Simulation summary

[DFT (r2SCAN)] LuCuOS (P4/nmm): hole effective mass in the ab plane = 0.90 m0, hole effective mass along c = 4.4 m0
[DFT (r2SCAN)] Zr3Rh2Ga4 (P-6): Vzz at the Zr nucleus = -2.30 ×10²¹ V/m², EFG asymmetry parameter η at the Zr site = 0.56, abs(CQ) for Zr = 9.78 MHz, maximum zirconium nuclear quadrupole resonance (NQR) frequency = 2.78 MHz
[DFT (r2SCAN)] Ni3Pt (Pmmm, orthorhombic): average interband ε₂ between 800 and 2500 nm = 40
[DFT (r2SCAN)] LaCuAl (Pnma, orthorhombic): bulk modulus B = 58 GPa
[DFT (r2SCAN)] Pr2ReO5 (I4/m, tetragonal): electron occupation of the 5d subshell per praseodymium atom = 1.2, centre of gravity of the occupied Pr 5d states with respect to the top of the valence band = -3.74 eV, electron occupation of the 5d subshell per rhenium atom = 4.6, centre of gravity of the occupied Re 5d states with respect to the top of the valence band = -4.35 eV, electron occupation of the 2p subshell per oxygen atom = 4.9, centre of gravity of the occupied O 2p states with respect to the top of the valence band = -3.32 eV
[DFT (r2SCAN)] SrMgAgGe2 (I-4m2, tetragonal): Im ε_inter at ħω = 0.5 eV = 9.7, Im ε_inter at ħω = 0.75 eV = 7.7, Im ε_inter at ħω = 1 eV = 7.1, Im ε_inter at ħω = 1.25 eV = 11, Im ε_inter at ħω = 1.5 eV = 13, Im ε_inter at ħω = 2 eV = 15
[DFT (r2SCAN)] Mg2Am3Sb3O14 (R-3m), 121Sb Mössbauer spectrum: Sb Mössbauer isomer shift with respect to InSb = 8.00 mm/s, signed quadrupole coupling constant (QCC) of Sb = 6.56 mm/s, Vzz at the Sb nucleus = -15.0 ×10²¹ V/m², EFG asymmetry parameter η at the Sb site = 0.21
[DFT (r2SCAN)] W3RhB3 (Cmcm, orthorhombic): W 5d projected DOS at the Fermi level (states/eV per W atom) = 0.66, Rh 4d projected DOS at the Fermi level (states/eV per Rh atom) = 0.65, B 2p projected DOS at the Fermi level (states/eV per B atom) = 0.093
[DFT (r2SCAN)] CrFeRu2 (Amm2, orthorhombic): net magnetic moment μ = 0.00 Bohr magnetons per atom
[r2SCAN+rVV10] Cs2NpI4Cl2 (C2/m, monoclinic): Np–Cl nearest-neighbor distance = 2.57 Å, Np–I nearest-neighbor distance = 3.01 Å, Cs–Cl nearest-neighbor distance = 3.53 Å
[DFT (r2SCAN)] Na2AgAsO4 (Pmn21, orthorhombic): CBM effective mass = 0.42 m0
[DFT (r2SCAN)] Ba6Bi6O17 (Immm): E_form = -1.96 eV per atom